Computed values

According to DFT-r2SCAN, Hf5NiSn3 [P6_3/mcm, no. 193] has a theoretical density of 11.89 g cm⁻³, a formation energy ΔEcp relative to the most competing phases of 42 meV per atom, an atomization energy per atom of 5.59 eV per atom and an electronic DOS g(EF) of 0.79 per eV per atom.
According to r²SCAN+rVV10, Sr2Ca2P2O [I4/mmm, no. 139] has a theoretical density of 3.40 g cm⁻³, a formation energy ΔEcp relative to the most competing phases of -85 meV per atom and an atomization energy per atom of 4.57 eV per atom.
According to DFT-r2SCAN, ordered CdTe0.2S0.8 [I-4m2, no. 119] has a theoretical density of 5.00 g cm⁻³, a formation energy ΔEcp relative to the most competing phases of 24 meV per atom and an atomization energy per atom of 2.68 eV per atom.
According to DFT-r2SCAN, V8CN8 [P-6m2, no. 187] (no spin) has a theoretical density of 6.22 g cm⁻³, an atomization energy per atom of 5.71 eV per atom and an electronic DOS g(EF) of 0.502 per eV per atom.
According to DFT-r2SCAN, Gd3Ni6In2 [Im-3m, no. 229] has a theoretical density of 9.15 g cm⁻³, a formation energy ΔEcp relative to the most competing phases of 74 meV per atom, an atomization energy per atom of 4.42 eV per atom and an electronic DOS g(EF) of 0.44 per eV per atom.
According to r²SCANh, La7Ti8MoSb8O48 [P312, no. 149] has a theoretical density of 5.61 g cm⁻³ and a formation energy ΔEcp relative to the most competing phases of 43 meV per atom.
At the DFT-r2SCAN level, Ni5Pd2 [Ibam] shows a theoretical density of 9.87 g cm⁻³, a formation energy ΔEcp relative to the most competing phases of 113 meV per atom, an atomization energy per atom of 4.39 eV per atom and an electronic DOS g(EF) of 1.08 per eV per atom.
At the DFT-r2SCAN level, Nd63Sc [Fm-3m, no. 225] shows a theoretical density of 6.71 g cm⁻³, a formation energy ΔEcp relative to the most competing phases of 17 meV per atom and an electronic DOS g(EF) of 1.33 per eV per atom.